First-principles data

Calculations on Ta at the Si position (TaSi) in 4H-silicon carbide (lowest-energy structure taken separately for each charge) with HSE06 hybrid DFT (remark: not checked against measurements) yield a lowest principal value of the elastic dipole (positive if it expands the crystal) (charge 0) of 6.6 eV, a middle principal value of the elastic dipole (positive if it expands the crystal) (charge 0) of 12.9 eV and a highest principal value of the elastic dipole (positive if it expands the crystal) (charge 0) of 17.1 eV.
With one-shot HSE06 on r²SCAN+rVV10 orbitals and geometries, we obtain for a vacuum-separated HfO2 (001) slab containing 2 cation planes and constructed from the non-centrosymmetric orthorhombic structure (space group Pca2_1) (polar direction [001], H2O taken up on top and bottom (2 each per 26 Å² cell), faces identified by the polarization of the freshly cut slab) (remark: not checked against measurements; the film left that phase as it relaxed, and what it became depends on the search; sensitive to the arrangement of H; the k-mesh can miss a band edge) an ionisation energy (polarization's positive face) of 5.80 eV, an ionisation energy (polarization's negative face) of 5.81 eV, an electron affinity (polarization's positive face) of 0.70 eV, an electron affinity (polarization's negative face) of 0.71 eV and a calculated band gap (counting any surface states) of 5.10 eV.
With a mean-field microkinetic model on optB88-vdW//rev-vdW-DF2 (worse than guessing on published processes), we obtain for two-step thermal ALD of Rh on Rh(111), with a [RhCl(PF3)2]2 dose followed by a H2O dose (doses: 10 Pa for 2 s then 100 Pa for 10 s, with 5 s purges) (remark: this model missed its lab check; no growth of Rh, with solid RhO2 favoured; that may be false, as this functional puts deposition too far uphill) a net Rh growth per cycle (300 °C) of 0.00 atoms/nm².
With transition-state theory on HSE06-D3(BJ)//r²SCAN+rVV10, we obtain for the reaction C3H9OSi* + H* → C3H10OSi at a full inhibitor layer of (dimethylamino)trimethylsilane (bound by SiMe3(NMe2) + H* → SiC3H9* + C2H7N; 2.8 per nm²) on Cu2O(100) with 5.6 bridging OH/nm² (model of native copper oxide) (slab cell with a surface area of 1.43 nm²) (remark: r2SCAN+rVV10 missed its lab check on layers' densities and losses; a lower path may exist; an unconfirmed saddle; with estimated vibrations) a log10 of the net rate per site in s⁻¹, ignoring competing reactions (150 °C) of -24.9, a log10 of the net rate per site in s⁻¹, ignoring competing reactions (250 °C) of -16.5, a log10 of the net rate per site in s⁻¹, ignoring competing reactions (350 °C) of -10.8 and a log10 of the net rate per site in s⁻¹, ignoring competing reactions (450 °C) of -6.7.